We ran r2SCAN on TaCu2Al (P4/mmm) and found that its E_f is -0.13 eV/atom.
When SnSi6C7 (Imm2) is calculated with r2SCAN, the E_f is -0.16 eV/atom.
When FeCoPt (P6_3/mmc) is calculated with AM05 (remark: doubtful: it includes the strain energy of another functional's geometry), the E_f is -0.07 eV/atom.
When Zr2Co3NiSi4 (P-4m2) is calculated with PET-OMat-S (machine-learned potential), the E_f is -0.80 eV/atom.
When NbSi2C3 (P3m1) is calculated with MS2 (remark: doubtful: it includes the strain energy of another functional's geometry), the E_f is -0.04 eV/atom.
When Pt2SnSi2 (P63/mmc) is calculated with BEEF-vdW, the E_f is -0.46 eV/atom.
We ran PBEsol on Co5Pt4 (I4/mmm) and found that its E_f is -0.07 eV/atom.
We ran PET-MAD-S 1.6 (machine-learned potential) on In4Ga4SeSTe6 (Pm) and found that its E_f is -0.34 eV/atom.
When BaCoC2O6 (R-3m) (FM state) is calculated with r2SCAN, the E_f is -1.88 eV/atom.
We ran HSE06 on YPd4Cu2Si (R-3m) (remark: doubtful: it includes the strain energy of another functional's geometry) and found that its E_f is -0.67 eV/atom.
When Au2SiSe2S (Cmc2_1) is calculated with vdW-DF2, the E_f is -0.30 eV/atom.
We ran rev-vdW-DF2 on Hf3S4Te2 (P3m1) and found that its E_f is -1.41 eV/atom.